At the PET-OMAD-S+D3(BJ) (machine-learned potential) level, Cd3SSeTe (space group Cm, no. 8) (Cm chemical order, 57% hetero-pairs) shows an energy difference ΔE with respect to the Cm arrangement having 71% dissimilar-atom pairs of 4.165 meV per atom.